DFT results

compound, system, method, remark, result
α-cristobalite SiO2 (101) with silanol number α_OH = 4.9 nm⁻² (single silanols), "C atom (in C5H14OSbSiTe; bonded to 2 H, O and C) of the adsorbed product of the step O-Sb(OEt)2* + Te(SiMe3)2 → O-Sb(OEt)(Te(SiMe3))* + SiMe3(OEt) (earlier: Sb(OEt)3 binds at O-H and loses OEt as EtOH), adsorption density 0.61 nm⁻²", r²SCAN on r²SCAN+rVV10 geometries, the product may have lower forms, Bader atomic charge q(C) in the electronic ground state 0.47 e
hydroxylated α-Al2O3(0001) (15.3 bridging OH/nm²), "C atom (in a molecule with no bond to the surface; bonded to H, C and N; one of 2 alike) of intact adsorbed 1,3-dimethylimidazol-2-ylidene, adsorption density 0.73 nm⁻²", r²SCAN on r²SCAN+rVV10 geometries, -, "Bader atomic charge q(C) in the electronic ground state 0.47 e; Bader charge on core-ionised C, counting the hole's positive charge -0.80 e; core-hole-induced increase in the adsorbate's Bader electron count (overestimates CT) 0.08"
"bixbyite-phase In2O3(111) after hydroxylation, with 3.4 OH/nm² in bridging positions", "C atom (in C4H10Ga; bonded to 2 H, C and Ga; C-C 1.53 Å, C-Ga 1.98 Å) of the adsorbed product of the step O-H* + GaEt3 → O-GaEt2* + C2H6, adsorption density 0.56 nm⁻²", r²SCAN on r²SCAN+rVV10 geometries, the product may have lower forms, "Bader atomic charge q(C) in the electronic ground state -0.34 e; Bader charge on core-ionised C, counting the hole's positive charge -1.16 e; core-hole-induced increase in the adsorbate's Bader electron count (overestimates CT) 0.15"
chlorine-passivated Si0.5Ge0.5(100)-2×1 surface (one Cl on each dimer atom), "C atom (in C4H10Al; bonded to 2 H, C and Al; one of 2 alike) of reacted AlEt3 (split into C4H10AlCl (with Cl from the slab, with no bond to the surface) and C2H5 (on Si)), adsorption density 0.82 nm⁻²", r²SCAN on r²SCAN+rVV10 geometries, one random arrangement of the alloy; other products may be lower, "Bader atomic charge q(C) in the electronic ground state -0.67 e; Bader charge on core-ionised C, counting the hole's positive charge -1.35 e; core-hole-induced increase in the adsorbate's Bader electron count (overestimates CT) 0.14"